First-principles data

1. RaTe (radium telluride), slab cut parallel to the (110) plane, thickness t ≈ 13 Å: hybrid DFT (HSE06) electron affinity 2.15 eV
2. InBiTe<sub>2</sub> (R3m), (11-20) face, film thickness 11.0 Å: TASK electron affinity 3.31 eV
3. Mg<sub>3</sub>MoN<sub>4</sub> (C2/m), (1 0 0) face, film thickness 9.0 Å: DFT (PBEsol) electron affinity 2.62 eV
4. AcAt3, (0001) film, about 12 Å thick: optB86b-vdW electron affinity 3.28 eV
5. ordered In<sub>0.5</sub>Ga<sub>0.5</sub>As (Pmc2<sub>1</sub>), (0 1 0) face, film thickness 14.4 Å: DFT (PBEsol) electron affinity 4.25 eV
6. Ba2MgO3 (C2/c), (001) surface, 6.2 Å film: WC electron affinity 0.74 eV
7. InGa<sub>2</sub>P<sub>2</sub>Sb (Cm), (0 1 0) face, film thickness 4.1 Å: r2SCAN+D4+SOC electron affinity 3.56 eV
8. HfSeH<sub>2</sub> (R-3m), 2D sheet, 2 monolayers: rev-vdW-DF2 electron affinity 4.77 eV
9. CdInSbS (R3m), (11-20) face, film thickness 6.6 Å: DFT (r2SCAN) electron affinity 3.89 eV
10. CsNa<sub>2</sub>Bi (P-3m1), (0001) face, film thickness 11.4 Å: r2SCAN+SOC electron affinity 1.36 eV
11. TiS2I2 (C2/m), sheet, 3 layers: DFT (LDA) electron affinity 5.35 eV
12. AsSeCl (P6<sub>3</sub>mc), 2D sheet, 1-layer: HSE06+D3(BJ) (remark: doubtful) electron affinity 5.18 eV